| Crystal | Symmetry | Functional | E_form [eV/atom] |
|---|---|---|---|
| trigonal YRh3Tl2 | P-3m1 | DFT-r2SCAN | -0.38 |